First-principles data

1. Ru(EtCp) adsorbed on Ru(0001): r2SCAN+rVV10//rev-vdW-DF2 (remark: the same calculation in rev-vdW-DF2 missed its lab check) E$_{f}$ [reference phases: Ru(s), CH$_{4}$(g), H$_{2}$(g)] 6.50 eV
2. O-site F dopant in a-InGaZnO$_{4}$, O site originally coordinated by Ga (1.83 Å) and three In (2.11, 2.18, 2.27 Å), E$_{F}$ at the CBM, referenced to ½F$_{2}$ and ½O$_{2}$: DD-PBE0 (remark: a learned potential made the glass; not checked against measurements; one site in one model) defect formation energy E^f[X^q] for q = +1 -0.21 eV
3. SiI3 adsorbed on Si-terminated CoSi2(111): r2SCAN+rVV10//rev-vdW-DF2 (remark: the same calculation in rev-vdW-DF2 missed its lab check; some starts fell apart, so it may be short-lived) formation energy referenced to gas-phase HI, SiH$_{4}$ and H$_{2}$ -3.70 eV
4. Mo(N(CH3)2)2 adsorbed on Mo(321): r2SCAN+rVV10//rev-vdW-DF2 (remark: the same calculation in rev-vdW-DF2 missed its lab check) reaction energy to form it from solid molybdenum and gaseous CH$_{4}$, NH$_{3}$ and H$_{2}$ 1.61 eV
5. CHCCC on the Al-terminated (110) surface of Al$_{3}$Ta: optB88-vdW//rev-vdW-DF2 (remark: the same calculation in rev-vdW-DF2 missed its lab check) formation energy referenced to gas-phase CH$_{4}$ and H$_{2}$ 6.57 eV
6. RhCl adsorbed on Si-terminated MnP-type RhSi(011) (axes b < a < c): rev-vdW-DF2 (remark: this method missed its lab check; some starts fell apart, so it may be short-lived) E$_{f}$ [reference phases: Rh(s), HCl(g), H$_{2}$(g)] -0.70 eV
7. O vacancy in the vicinity of the a-InGaZnO$_{4}$/a-Al$_{2}$O$_{3}$ interface, layer: amorphous InGaZnO$_{4}$, distance from interface 2: 0.7 Å, bonded atoms: 1 Al + 1 Ga + 1 In, Fermi level: VBM of a-InGaZnO$_{4}$, reference: O$_{2}$ molecules: HISS (remark: one site in one model; not checked against measurements) E^f (q = +1) 2.71 eV, E^f (q = 0) 5.09 eV
8. CH$_{3}$CHCHC on (010)-oriented NiSi with a mixed Ni/Si terminating layer (crystal axes chosen so that b < a < c): RPBE//rev-vdW-DF2 (remark: the same calculation in rev-vdW-DF2 missed its lab check) formation energy referenced to gas-phase CH$_{4}$ and H$_{2}$ 4.29 eV
9. CCN adsorbed on the Rh (211) facet: rev-vdW-DF2 (remark: this method missed its lab check) formation energy referenced to gas-phase CH$_{4}$, NH$_{3}$ and H$_{2}$ 3.23 eV
10. fluorine substituting for oxygen in amorphous indium gallium oxide with In:Ga = 2:1, O site, original bond lengths 1.81 Å (Ga), 2.14 Å (In), 2.28 Å (In), Fermi energy at the CBM, relative to ½F$_{2}$ and ½O$_{2}$: DD-PBE0 (remark: a learned potential made the glass; not checked against measurements; one site in one model) defect formation energy E^f[X^q] for q = +1 -1.24 eV, defect formation energy E^f[X^q] for q = -1 1.23 eV
11. Co(CH3N(CH3)CH2CHN(CH3)CH3)Cl adsorbed on Co(0001): r2SCAN+rVV10//rev-vdW-DF2 (remark: the same calculation in rev-vdW-DF2 missed its lab check) formation energy (reference states: Co(s), CH$_{4}$(g), NH$_{3}$(g), HCl(g), H$_{2}$(g)) 4.31 eV
12. N on O's site in amorphous In-Zn oxide (In:Zn = 2:1), at an O site originally bonded to In at 2.11 Å, In at 2.14 Å, In at 2.16 Å, Zn at 2.39 Å, Fermi level at the conduction band minimum, against ½N2 and ½O2: DD-PBE0 (remark: a learned potential made the glass; not checked against measurements, and a related check on crystals missed; one site in one model) defect formation energy E^f[X^q] for q = +1 5.33 eV, defect formation energy E^f[X^q] for q = -1 4.70 eV